crystal & symmetry & system & experiment & theory & remark & result \\
\hline
PtS3SeSn & Pm, monoclinic & - & - & G0W0+BSE & - & optical transition energy (median) 4.359 eV \\
BiO6Y3 & R-3, rhombohedral & - & - & r²SCAN & - & formation energy -3.2 eV/atom \\
Ti2Fe2Ir2SnAl & P-4m2 & - & - & r²SCAN & - & V/N 14 Å³ per atom \\
O6Pb2TiZr & P4/mmm, tetragonal & - & - & DD-r2SCANH & - & calculated bandgap 3.0 eV \\
CsHoSe2 & R-3m, rhombohedral & - & - & HSE06 & - & calculated bandgap 2.5 eV \\
LiO2 & Pa-3, cubic & external pressure of 5 GPa & - & r2SCAN-L & - & density of electronic states g(E) within roughly 0.4 eV on either side of the Fermi level 1.178 states/eV per atom \\
BaTi4O9 & Pmmn & - & - & r²SCAN & doubtful & orientationally averaged effective hole mass (harmonic average) 2.727 m_e \\
AlPd3 & Cmmm, orthorhombic & - & - & LDA & doubtful & average electron speed at the Fermi level 3.999 10⁵ m/s \\
Ba4LiPt & C2/m, monoclinic & - & - & GGA-PBEsol & without LO-TO splitting & ω_max(Γ) 263 1/cm \\
Co2PdPtNi5 & P-1 & P-1 order with 0% unlike pairs & - & GGA-PBEsol & doubtful: it relaxed to a cell whose proportions differ from the given one's by over 8% & density of electronic states g(E) within roughly 0.4 eV on either side of the Fermi level 1.294 states/eV per atom; spin polarisation near the Fermi level -63.82 %; largest local spin magnetic moment μ_spin 1.865 Bohr magnetons; ΔE relative to the Cm configuration -0.396 meV atom⁻¹ \\
AlLi2 & Cmcm, orthorhombic & - & - & HSE06 & - & calculated bandgap 0.0 eV \\
LaCu6As2 & P4/mmm & - & - & mBEEF & - & density of electronic states g(E) within roughly 0.2 eV on either side of the Fermi level 0.329 states/eV per atom \\
Cd3S4Se4Zn5 & P3m1, trigonal & external pressure of 2 GPa & - & Stillinger-Weber (force field) & - & V/N 22 Å³ per atom \\
MnNi4Pd3 & Immm, orthorhombic & - & - & GGA-PBEsol & - & calculated bandgap 0.0 eV \\
HgCdSTe & R3m & - & - & r²SCAN & - & theoretical density 6.445 g/cc; mean nearest-neighbor separation 2.631 Å; lattice constant a 4.412 Å; lattice parameter c 43.34 Å; average nearest-neighbor distance at the 4-coordinate Hg site 2.714 Å \\
Ge2Pd2U & I4/mmm, tetragonal & - & ordered moment = 2 μB (ThCr2Si2 type, for U) & GGA-PBEsol & - & density of electronic states g(E) within roughly 0.4 eV on either side of the Fermi level 1.632 states/eV per atom; Voigt–Reuss–Hill shear modulus 42.98 GPa; polycrystalline Young's modulus (Hill) 117.2 GPa; largest local spin magnetic moment μ_spin 2.048 Bohr magnetons; ν_VRH 0.364; polycrystalline longitudinal elastic wave velocity v_l 4.214 km s⁻¹ \\